Simulation summary

We ran r²SCAN+rVV10 on single Re atom on freestanding pristine monolayer InSe (remark: this method missed its lab check; may not be converged) and found that its transition-state energy for passing through the sheet, relative to bulk Re is 7.48 eV.
We ran r²SCAN+rVV10 on one Re atom on free-standing monolayer h-BN with a six-atom hole (one ring) whose 6 rim atoms each carry one H (remark: this method missed its lab check; the path didn't fully converge) and found that its transition-state energy for passing through the sheet, relative to bulk Re is 7.74 eV and its ΔETS for passing through the sheet (ref. adatom on pristine sheet) is 0.01 eV.
When single Re adatom on a free-standing pristine 1T-ZrS2 monolayer is calculated with r²SCAN+rVV10 (remark: this method missed its lab check; may not be converged), the most favourable site energy per Re atom relative to bulk Re is 3.60 eV and the transition-state energy for passing through the sheet, relative to bulk Re is 5.38 eV.
We ran r²SCAN+rVV10 on single Re atom on free-standing graphene with a six-atom vacancy (one ring removed) whose 6 edge atoms are each terminated by one F (remark: this method missed its lab check; a lower state that displaces an atom of the sheet isn't counted) and found that its most favourable site energy per Re atom relative to bulk Re is 7.09 eV and its relative energy of the deepest site (zero: adatom on pristine sheet) is -0.71 eV.
When one Re atom on free-standing pristine monolayer 1H-WSe2 is calculated with r²SCAN+rVV10 (remark: this method missed its lab check), the transition-state energy for passing through the sheet, relative to bulk Re is 7.19 eV.
We ran r²SCAN+rVV10 on single Re adatom on a free-standing pristine 1T-TiS2 monolayer (remark: this method missed its lab check) and found that its most favourable site energy per Re atom relative to bulk Re is 2.14 eV and its transition-state energy for passing through the sheet, relative to bulk Re is 3.97 eV.